Calculated properties

crystal & system & method & remark & lattice const. (fixed to the 1L value) [angstrom] \\
\hline
a parallel bilayer of CdI2-type CaBr2 sliding from AbC AbC to AbC BcA stacking & sites lettered from the bottom, anions in capitals & optB86b-vdW & not checked against measurements & 4.204 \\